Crystal	Theory	Work of separation W_sep [J m-2]	Closest atomic contact across the interface [Å]	Interface dipole potential [eV]
I4122 CdAs2(100) on P-1 In4Sn3O12(001)	r2SCAN+rVV10	1.06	1.82	-1.25